Lu2YC (P-3m1); r2SCAN+D4; mean surface energy of the equilibrium shape 1.25 J/m²; share of the equilibrium shape on its main form of face 36 %; flatness of the equilibrium shape 1.19; elongation of the equilibrium shape 1; formation energy of a 5 nm particle -0.109 eV per atom